Calculated properties

bare Ru(10-10), recoil ejection of Ru from the surface, kick along the outward normal to the Ru atom, which has 10 Ru-Ru bonds to the surface and lies 0.68 Å below the highest atom, 0.92 nm² cell at 0 K, one trajectory after a recoil of 8.884 eV
functional: r2SCAN molecular dynamics
kinetic energy of the Ru along the normal (at 14.19 fs): 7.85 eV
kinetic energy of the Ru along the normal (at 26.07 fs): 7.17 eV
kinetic energy of the Ru along the normal (at 40.78 fs): 6.88 eV
kinetic energy of the Ru along the normal (at 53.41 fs): 6.20 eV
kinetic energy of the Ru along the normal (at 69.92 fs): 4.73 eV
kinetic energy of the Ru along the normal (at 89.43 fs): 3.13 eV